With ωB97X-D3(BJ), we obtain for gaseous Cu(acac)(NH2)2 (acac: acetylacetonate) a net dipole moment of 3.48 D. With ωB97X-D3(BJ), we obtain for gaseous Sn(N(CH3)2)3(HCOO) a net dipole moment of 0.79 D. Calculations on gaseous Ti(C8H14NO2)2(NEt2)2 (C8H14NO2 has SMILES COCCN=C(C)C=C(C)[O-]) (from the P21/c crystal, 4 f.u. per primitive cell, hypothetical, assumed isostructural with the Zr analogue) with rev-vdW-DF2 yield a permanent electric dipole moment (μ) of 1.75 D, an average Ti–O bond length of 1.969 Å and an average Ti–N bond length of 2.121 Å. With rev-vdW-DF2, we obtain for gaseous OsOF5 (from the crystal with space group Pna21, 4 formula units per primitive cell) a permanent electric dipole moment (μ) of 1.49 D, a lowest harmonic frequency of 154 1/cm, an average Os–O bond length of 1.696 Å and an average Os–F bond length of 1.881 Å. Calculations on gaseous Hf(CH3O)2I2 with ωB97X-D3(BJ) yield a net dipole moment of 4.18 D. Calculations on gaseous MoH2(SiHCl2)Cp(CO)2 with ωB97X-D3(BJ) yield a net dipole moment of 4.77 D. Calculations on gaseous B(CH3)2(OC(CH3)(O)) with ωB97X-D3(BJ) yield a net dipole moment of 2.02 D. With ωB97X-D3(BJ), we obtain for gaseous Pt(C2H5)(CH3)(cod) (cod: 1,5-cyclooctadiene) a net dipole moment of 3.82 D. Calculations on gaseous Ag4(C10H17N2)4 (C10H17N2 has SMILES CC1(C)CC2CC(C)(C)[N-]C2=N1) (from the crystal with space group Fddd, 2 formula units per primitive cell, an ordered model of a disordered crystal) with rev-vdW-DF2 yield a permanent electric dipole moment (μ) of 0.02 D, a lowest harmonic frequency of 24 1/cm, an average Ag–N bond length of 2.065 Å and a mean Ag-Ag bond length of 3.013 Å. With ωB97M-V without VV10//ωB97X-D3(BJ), we obtain for gaseous Co(MeCp)(chd) (name: (1,3-cyclohexadiene)(methylcyclopentadienyl)cobalt) a net dipole moment of 0.59 D. Calculations on gaseous ZrCl3(dmae) (name: trichloro(2-dimethylaminoethoxo)zirconium) with ωB97M-V without VV10//ωB97X-D3(BJ) yield a net dipole moment of 7.15 D. With rev-vdW-DF2, we obtain for gaseous K4(OSiMe3)4 (from the F-43c polymorph, 2 formula units per primitive cell) a permanent electric dipole moment (μ) of 0.00 D, a lowest harmonic frequency of 19 1/cm, an average K–O bond length of 2.596 Å and a mean K–K distance across the bridging ligands of 3.702 Å.